Calculated properties

1. monoclinic Li₂Si₂O₅ (space group P2), B-on-Si substitution, 1 in every 8 substituted: DFT (PBE) theoretical largest gap near EF 4.896 eV, theoretical HOMO-LUMO energy gap ΔEHL 0.341 eV
2. TiTaAl2 (space group C2/m), neutral Al vacancy (next to 4 Al, 5 Ta and 3 Ti), 36-atom cell, from the pure elements: r2SCAN meta-GGA formation energy 3.12 eV
3. trigonal ordered Ge₀.₂₅Si₀.₇₅ (space group P3m1): DFT (PBE) theoretical largest gap near EF 0.293 eV, theoretical HOMO-LUMO energy gap ΔEHL 0.293 eV
4. TiSi3O8 (space group C2/m), neutral O vacancy (site 2 of 3), 36-atom cell: HSE06 hybrid DFT (remark: doubtful) theoretical largest gap near EF 1.745 eV
5. Ta4CN (space group P-3m1), neutral C vacancy, 24-atom cell, from the pure elements: PET-OMat-S (machine-learned potential) formation energy 2.70 eV
6. cubic Y₄CaCdSe₈ (space group F4̄3m): DFT-LDA directionally averaged hole effective mass (harmonic mean) 0.477 mₑ
7. orthorhombic MgSiP₂ (space group Pna2₁), (010) surface, thickness t = 4.0 Å: DFT (PBEsol) IP 5.95 eV
8. rhombohedral ordered Ga₀.₂Al₀.₈P (space group R3m), (112̄0) surface, thickness t = 3.9 Å: SCAN (remark: doubtful: it includes the strain energy of another functional's geometry) surface energy σ 0.82 J/m²
9. In6Ga2PAs7 (space group Pm), Zn substituting for Ga (next to 3 As and 1 P), 1 in 4: r2SCAN meta-GGA substitution energy 0.77 eV
10. orthorhombic ordered Cd₀.₅Zn₀.₅Te (space group Pmn2₁), (100) surface, thickness t = 4.5 Å: DFT (PBE) IP 5.58 eV
11. NiFe, slab model of the (001) surface, ~9 Å thick ({10-10} of the parent hexagonal lattice): LDA (VWN) average DOS within approximately ±0.2 eV of the Fermi level 0.800 states/eV per atom, spin polarisation near the Fermi level -50.62 %, largest on-site spin moment 2.761 Bohr magnetons
12. hexagonal close-packed Rh, (0001) surface, thickness t = 11.0 Å: DFT-LDA workfunction 5.61 eV [experimental value: Rh (Fm-3m): work function = 4.98 eV (thermionic emission)]